Simulation summary

Task: estimate the r2SCAN meta-GGA result for a (0001) slab of NaCdP in P63/mmc, No. 194.
Answer: ionisation energy 2.72 eV